DFT results

| Compound | Symmetry | Case | Method | Remark | Result |
|---|---|---|---|---|---|
| polar orthorhombic ZrO2 | - | gold interstitial defect (Au(i)) | r2SCAN | this charge state isn't settled | Bader charge of the Au atom (defect charge -4) -0.87 e; Bader charge of the Au atom (defect charge -5) -0.88 e |
| alpha-Al2O3 | R-3c, #167 | nickel interstitial defect (Ni(i)), total spin moment of 2 μB in the +2 charge state and 1 μB in the +1 charge state | DD-r2SCAN + one-dimensional multiphonon theory with HSE06 coupling | from an extrapolated curve; other routes probably dominate; depends on where the coupling is taken; such values missed their lab check badly, and real capture can be far faster | direct multiphonon capture cross-section at 300 K (electron capture at charge +2) 4.6e-20 cm² |
| clean (110) face of InP | - | neutral O atom on P's site, A = 1.47 nm² per surface cell | RPBE//r2SCAN+rVV10 | r2SCAN+rVV10 missed its lab check | segregation energy from the sixth atomic layer to the top atomic layer (negative if favourable) -0.63 eV; segregation energy from the sixth atomic layer to the second atomic layer (negative if favourable) -0.20 eV; segregation energy from the sixth atomic layer to the third atomic layer (negative if favourable) 0.05 eV; segregation energy from the sixth atomic layer to the fourth atomic layer (negative if favourable) -0.04 eV |
| glassy GaF3 | - | ligand transfer F* + SiCl4 → Cl* + SiFCl3, which hands Cl to a top Ga atom (originally bonded to 5 F), surface area of 1.39 nm² per cell | ωB97M-V//r2SCAN+rVV10 | r2SCAN+rVV10 missed its lab check on barriers; one site of one small amorphous model | activation barrier (from the adsorbed state) 0.42 eV; transition-state energy (relative to the separated reactants) -0.10 eV; reverse barrier (from the adsorbed products) 1.26 eV; overall barrier (largest rise from any state to a later one, desorption included) 0.43 eV |
| polar Pca2₁ Hf0.5Zr0.5O2 with cation-site fractions of 9.38% Al and 9.38% V | - | unstressed, one Hf13Zr13Al3V3O64 special quasi-random structure, single-domain, long axis labelled 1, positive 3 along the polarization relative to the fluorite parent phase | r2SCAN+rVV10 | not checked against measurements | piezoelectric constant e31 -4.99 C/m²; piezoelectric constant e32 -2.96 C/m²; piezoelectric constant e15 -1.75 C/m²; piezoelectric constant e24 0.87 C/m² |
| OsAl | Pm-3m | free-standing 0.96 nm diameter [111] nanowire, 28 atoms per repeat, as Al14Os14 | RPBE on rescaled r2SCAN geometries | functionals differ widely on its moments | density of states at the Fermi level 0.920 states/(eV atom) |
| amorphous phase of In-Ga-Zn-O with 1:2:1 cation stoichiometry | - | O atom (bonded to 1 In and 2 Zn; 2.71 Å from the defect) at interstitial H (charge -1; as a hydroxyl; nearest metals Ga at 2.5 Å, In at 2.7 Å, In at 3.0 Å, Ga at 3.1 Å and Zn at 3.1 Å) | r2SCAN | not checked against measurements; a learned potential made the glass; it may ionize in a larger cell; metals trap two of the electrons, and in HSE06 such forms are almost never as stable as charge +1; without the cell's charged background, about 0.2 eV higher per unit of positive charge; with the core hole its sign may differ | initial-state O 1s binding-energy shift (relative to its element's mean in the defect-free film) -0.40 eV; initial-state O 1s binding-energy shift (relative to the same atom without the defect) -0.13 eV |
| (101) surface of α-cristobalite SiO2 with 4.9 Q³ silanols/nm² | - | band of the O-H stretch of OH bonded to Hf (the 3rd highest in wavenumber of 3 such; one mode per cell) at the reacting site before the step Hf-O-H* + Zr(NMe2)4 → Hf-O-Zr(NMe2)3* + HNMe2 (earlier: HfCl4 binds at O-H and loses Cl as HCl, then H2O replaces the grafted group's Cl with OH, releasing HCl (three times)), in-plane cell area of 1.6 nm² | r2SCAN+rVV10 | - | mean length of the stretching bonds 0.962 Å; Cartesian force constant between the bond's two atoms (along the bond) 49.6 eV/Å² |
| second transition state in the aqueous cleavage of the Si-N bond of Si(CH3)(NH2)2-NHSiH3 (a cluster model of SiCN) by F⁻ with NH4⁺ | - | 3 further explicit waters, etchant at 1 mol/L, its parts already together, associative path; at this point: 2 H transfers | ωB97M-V/SMD//B3LYP-D4 | - | Si-N Wiberg bond order (bond to the leaving group) 0.76; intrinsic atomic orbital charge on the central Si 1.68 e; intrinsic atomic orbital charge on the leaving N -1.17 e |
| the aqueous cleavage of the Si-H bond of SiH(CH3)2-H (a cluster model of hydrogen-rich SiC or SiCO) by HF | - | 3 further explicit waters, etchant at 1 mol/L, direct path with no adduct | ωB97M-V/C-PCM//B3LYP-D4 | this method missed its lab check; the change with temperature is unreliable | log10 of the Eyring rate per bond in s⁻¹ (80 °C, 1 mol/L of etchant) -5.7 |
| reaction Rh(C2H4)2(Cp)* → Rh(C2H4)2* + (Cp)* on Rh(211) precovered with 7.9 O per nm² | - | in-plane cell area 1.78 nm² | optB88-vdW//rev-vdW-DF2 | the same calculation in rev-vdW-DF2 missed its lab check on clean surfaces' barriers; the layer rearranges into a higher form than its reference, and a lower one may exist; only an estimate, as no saddle converged | energy of the transition state relative to the gas-phase reactant -1.01 eV |
| single antimony adatom on a bare ZrN(100) surface | - | - | RPBE | the same calculation in r2SCAN+rVV10 missed its lab check on barriers; the program warned about an electronic state | hopping diffusion barrier in the easiest direction 0.715 eV |
| pristine Mo(110) | - | band of the rock of CH3 bonded to C (mixed with the bend of CH bonded to two C and N; C-C stretch of CH3 bonded to C; the 2nd highest in wavenumber of 8 such; 4 modes per cell) at the reacting site after the step SiH3(NiPr2) → SiH3* + NiPr2*, in-plane cell area of 1.1 nm² | r2SCAN+rVV10 | the product may have lower forms | share of the named motion in the band 53 % |
| a 6-layer stack of WSe2 in AbA BcB CaC AbA CaC BcB stacking | - | sites lettered from the bottom, anions in capitals | rev-vdW-DF2 | not checked against measurements; sensitive to the choice of valence shells | interlayer binding energy (per interface) 22.50 meV/Å² |
| amorphous phase of In-Ga-Zn-O with 2:3:1 cation stoichiometry | - | O atom (bonded to 3 Ga; 2.24 Å from the defect) at an O vacancy holding one H (charge +1; as H on metal; the missing O was bonded to 1 In and 2 Ga; nearest metals Ga at 1.6 Å, In at 2.5 Å, Ga at 2.8 Å, Ga at 2.8 Å and In at 3.2 Å) | HSE06 on r2SCAN geometries | such values missed their lab check; a learned potential made the glass; includes a lasting rearrangement of the glass | quadrupole coupling C_Q of ¹⁷O 5.35 MHz |
| ScAl7N8 | Cm, #8 | gold substitutional on aluminum (AuAl), ordered alloy, 2a site coordinated by 4 N at an average distance of 1.91 Å, under the growth conditions most favorable for this defect, Δμ_Au = 0 eV and Δμ_Al = -2.23 eV relative to the elemental phases | r2SCAN with HSE06 band edges | the host itself is unstable; the chemical potentials are unsure; not checked against measurements | formation energy with Fermi level in mid gap 5.17 eV |